Simulation summary

Task: estimate the r2SCAN result for Ba$_2$Au$_2$In intermetallic [Cmmm].
Answer: average Bader volume of Ba 28.2 Å³, average Bader volume of Au 30.9 Å³ and average Bader volume of In 40.7 Å³

Task: estimate the r2SCAN+rVV10 result for BaAgAs [P63/mmc].
Answer: pressure coefficient of the band gap dE_g/dP 70.8 meV/GPa, computed bandgap volume deformation potential α$_V$ -3.65 eV, computed direct-gap volume deformation potential a$_V$ -3.65 eV and B 51.6 GPa

Task: estimate the r2SCAN+U result for Rb$_2$HgNpCl$_6$ (rubidium mercury neptunium chloride) [R3].
Answer: absolute local spin moment on Np including SOC 2.73 μ_B and net spin moment μ$_S$ from a spin-orbit calculation 2.87 μB per formula unit

Q: What does r2SCAN give for La$_4$AgGa$_{12}$ intermetallic [Im-3m]?
A: The L* value is 86, the CIE 1976 a* coordinate is -4, the b* coordinate in CIELAB colour space is 3 and the C*$_{ab}$ is 5.

Q: What does r2SCAN+rVV10 give for Rb$_6$I$_2$BrCl$_2$ [C2/m]?
A: The average volume per atom is 45.6 Å³/atom.

Task: estimate the r2SCAN+U shifted to the HSE06 gap result for perovskite thulium cobaltite.
Answer: n(0) 2.32, high-frequency dielectric constant 5.40, refractive index at a wavelength of 589 nm 2.44, optical birefringence (λ → ∞) 0.050, birefringence at 589 nm 0.062 and reciprocal dispersive power 13

Task: estimate the GW (G0W0 from r2SCAN) result for YBi2O4Br [P4/mmm].
Answer: computed minimum direct band gap 3.16 eV, Z$_{VBM}$ 0.78, spectral weight of the quasiparticle peak at the CBM 0.83, computed fundamental gap including spin–orbit effects 2.51 eV and computed minimum direct band gap with spin-orbit coupling 2.96 eV

Task: estimate the r2SCAN result for Ta$_2$Pd$_9$Cu intermetallic [P4/mmm].
Answer: real part of the dielectric constant at a wavelength of 633 nm 9.4 and imaginary permittivity ε″ at 633 nm 41

Q: What does r2SCAN give for RhPdIn$_2$ intermetallic [P4/mmm]?
A: The real part of the dielectric constant at a wavelength of 633 nm is -2.0 and the imaginary permittivity ε″ at 633 nm is 9.2.

Task: estimate the r2SCAN result for V$_2$MoCr intermetallic [R-3m].
Answer: ħω_p 5.13 eV, root-mean-square Fermi velocity 4.19 ×10⁵ m/s, electrical resistivity times electron MFP 8.28 ×10⁻¹⁶ Ω m², minimum plasma frequency 4.74 eV, maximum plasma energy ħω_p 5.32 eV and ρ × λ (best axis) 7.60 ×10⁻¹⁶ Ω m²

Q: What does r2SCAN+rVV10 give for Cs2Er2US6 [C2/m]?
A: The V$_{zz}$(Cs) is -13.7 ×10²¹ V/m², the asymmetry parameter η of the Cs EFG tensor is 0.02, the Cs quadrupolar coupling constant C$_Q$ (absolute value) is 1.14 MHz and the Cs NQR frequency ν$_{NQR}$ (highest line) is 0.243 MHz.

Task: estimate the r2SCAN+U+rVV10 result for BiMn$_2$I$_8$ (bismuth manganese iodide) [C2/m].
Answer: average Bi Bader charge 1.19 e, average Mn Bader charge 1.15 e and average I Bader charge -0.44 e